At the MACE-MPA-0+D3(BJ) (machine-learned potential) level, La6BiSbO6 (Cm, no. 8) shows a volume per atom of 21.7 A^3/atom.
At the MACE-MPA-0 (machine-learned potential) level, Zn4CdS3Se2 (Immm, no. 71) shows a volume per atom of 18.6 A^3/atom.